Simulation summary

Within ωB97X-D3(BJ), gaseous ZnMe(OMe)⁺ (doublet, cation of: methoxo(methyl)zinc) is found to have a Zn partial atomic charge (Hirshfeld) of 0.70 e, a Hirshfeld charge on the CH₃ ligand of -0.04 e, a methoxo ligand charge (Hirshfeld) of 0.34 e, a Hirshfeld spin population ρ_spin(Zn) of 0.03, a Hirshfeld spin population on CH₃ of -0.01 and a Hirshfeld spin on the OMe ligand of 0.98.